Calculated properties

compound	symmetry	case	functional	remark	result
orpiment (diarsenic trisulfide)	-	-	r²SCAN+SOC	-	ratio of electrical conductivity to relaxation time along the highest-conductivity axis at 900 K without doping 3.4e-05 ×10¹⁸ per Ω m s; undoped electrical conductivity over relaxation time along the second principal axis at 900 K 2.1e-05 ×10¹⁸ per Ω m s; undoped σ/τ along the least conducting axis at 900 K 1.8e-05 ×10¹⁸ per Ω m s
AuZr2Ge2	P4/mbm, tetragonal	197Au Mössbauer parameters	r²SCAN	-	ΔE_Q(Au) -0.88 mm/s; EFG tensor eigenvalue V_zz for Au -8.29 ×10²¹ V/m²; asymmetry parameter η of the Au EFG tensor 0.00
rhombohedral Ba3As2O8(0001)/SiO2(101) [I-42d] interface	-	-	r²SCAN+rVV10 with HSE06 band edges	-	band offset VBM(Ba3As2O8) − VBM(SiO2) 3.73 eV; band offset CBM(Ba3As2O8) − CBM(SiO2) 2.18 eV
Fe5La2B4	Fmmm, orthorhombic	-	r²SCAN+SOC	-	orbital moment μ_L of La for spins parallel to the a axis -0.001 μB; La orbital magnetic moment (spin quantization axis along c) 0.005 μB
gallium(III) arsenide (GaAs)	-	P substitutional on Ga	HSE	-	trap level E_t − E_v (2+/+) 0.62 eV; trap depth E_c − E_t (2+/+) 0.73 eV; trap level E_t − E_v (+/0) 0.92 eV; trap depth E_c − E_t (+/0) 0.43 eV
SnGa5In8	I-4, tetragonal	-	r²SCAN	-	distance to the convex hull 109 meV/atom
Hf2I3Br3	P-62m, hexagonal	-	r²SCAN+rVV10 shifted to the HSE06 gap	-	index of refraction n for 589 nm light 1.69
GaAu2Ca	R-3m, rhombohedral	-	r²SCAN	-	Au quadrupolar coupling constant C_Q (absolute value) 274 MHz; Au NQR frequency ν_NQR (highest line) 137 MHz
Rh4IrZn	Pmmm	193Ir Mössbauer spectrum	r²SCAN	-	ΔE_Q(Ir) 0.13 mm/s; EFG tensor eigenvalue V_zz for Ir 0.83 ×10²¹ V/m²; asymmetry parameter η of the Ir EFG tensor 0.50
P6/mmm YSi2(10-10) on P-62m TaN(11-20)	-	-	r²SCAN+rVV10	-	ideal work of separation (W_sep) 1.54 J m-2; work function difference (YSi2 minus TaN) -0.55 eV
Ag2MgY8	C2/m, monoclinic	-	r²SCAN	-	Weiss temperature 29 K
Y2MgMnO6	C2/m	-	r²SCAN+SOC	-	Mn orbital moment for magnetization along [0.03 1 0.20] -0.015 μB; Mn orbital moment for magnetization along [0.73 −0.10 1] -0.014 μB
BiAu5Ag	P4/mmm, tetragonal	-	r²SCAN	-	EFG tensor eigenvalue V_zz for Ag -0.04 ×10²¹ V/m²
CuY3SiS7	P63, hexagonal	-	r²SCAN+SOC	-	a-axis Seebeck coefficient α_a (undoped, T = 900 K) -566 uV/K; intrinsic Seebeck coefficient along the c axis at 900 K -1074 uV/K
In6WO12	R-3	Nb on W's site, in the growth that favours it most	r²SCAN with HSE06 band edges	-	defect formation enthalpy with the Fermi energy at midgap 1.35 eV
Nb2La2Ge2N	I4/mmm, tetragonal	-	r²SCAN	-	NN Nb–N separation 2.13 Å; NN La–N separation 2.75 Å; NN Nb–Ge separation 2.86 Å
Fm-3m LaBi(100) on P3121 GeO2(10-11)	-	-	r²SCAN+rVV10	-	interfacial dipole -0.68 eV
AlMn6Si	P4/mmm, tetragonal	-	r²SCAN+SOC	-	orbital moment μ_L of Si for spins parallel to the a axis -0.002 μB; Si orbital moment for magnetization along the b axis 0.001 μB
Pd3Au2Zn4	C2/m	-	r²SCAN	-	EFG tensor eigenvalue V_zz for Au 12.9 ×10²¹ V/m²; asymmetry parameter η of the Au EFG tensor 0.28; Au quadrupolar coupling constant C_Q (absolute value) 171 MHz; Au NQR frequency ν_NQR (highest line) 86.6 MHz
Ga3IrSr2	P63/mmc, hexagonal	-	r²SCAN	-	EFG tensor eigenvalue V_zz for Ir -8.58 ×10²¹ V/m²; asymmetry parameter η of the Ir EFG tensor 0.00
Os2KO8	P-1, triclinic	189Os Mössbauer parameters	r²SCAN+rVV10	-	quadrupolar coupling constant at the Os nucleus -6.20 mm/s; EFG tensor eigenvalue V_zz for Os -8.70 ×10²¹ V/m²; asymmetry parameter η of the Os EFG tensor 0.36
rhombohedral lanthanum aluminum oxide	R-3c, rhombohedral	defect pair of a Mg substitutional on Al and a N substitutional on O	HSE	Mg_Al–N_O(0) is lower with its parts further apart	metastable trap level E_t − E_v (0/-) 1.61 eV; metastable trap depth E_c − E_t (0/-) 3.85 eV
CuPtPdHf	I-4m2, tetragonal	-	r²SCAN	-	EFG tensor eigenvalue V_zz for Pt 3.59 ×10²¹ V/m²; asymmetry parameter η of the Pt EFG tensor 0.00
VCu2RbS4	Ama2, orthorhombic	Mn substitutional on Cu, Wyckoff position 4b at (0.25, 0.4, 0.25), most favourable chemical potential limit for the defect	r²SCAN with HSE06 band edges	-	defect formation enthalpy with the Fermi energy at midgap 0.66 eV